{"formula": "amorphous InGaZnO4 (cooled at 270 K/ps)", "case": "O atom (bonded to 2 In, 1 Ga and 1 Zn; 3.49 Å from the defect) at interstitial H (charge +1; as a hydroxyl; nearest metals Ga at 2.4 Å, In at 2.6 Å, In at 2.8 Å, Zn at 2.9 Å and Ga at 3.1 Å)", "xc": "DFT (r2SCAN)", "remark": "such values missed their lab check; a learned potential made the glass", "¹⁷O C_Q [MHz]": 3.00, "η_Q": 0.55}